Calculated properties

ordered Mg0.5Zn0.5S (#160), -4.5% biaxial strain in the (0001) plane; PBEsol+D3(BJ); energy relative to the unstrained cell: 33.87 meV/atom; mean in-plane stress, positive in tension: -6.149 GPa
Ba2SiO4 (#70); PBEsol; computed smallest direct gap: 4.169 eV